First-principles data

At the rev-vdW-DF2 level, CH2CHC(O)CHCCHC(ads) on Ni(111) shows a minimum adsorbate–surface C–Ni distance of 1.83 Å, a minimum adsorbate–surface O–Ni distance of 1.92 Å, a longest intra-adsorbate C-C bond length of 1.47 Å and a d_C–O of the adsorbed species of 1.32 Å.